Computed values

InGaZnO4 with an amorphous structure, O atom (of a hydroxyl; neighbours Zn at 2.05 Å (which has 4 O), Zn at 2.09 Å (5 O), In at 2.28 Å (6 O); H at 0.971 Å; 0.97 Å from the defect) at interstitial H (charge +1; as a hydroxyl; nearest metals Zn at 2.3 Å, Zn at 2.3 Å, Zn at 2.5 Å, In at 2.6 Å and Ga at 2.9 Å), 1 eV broadening, energy scale calibrated to ZnO's measured peak; LAK with a full core hole on r²SCAN geometries (remark: not checked against measurements; a learned potential made the glass); cross section at the 1st of 2 maxima in the O K-edge NEXAFS spectrum 1.70 Mb; oxygen K-edge photoabsorption cross section at peak 2 of 2 0.46 Mb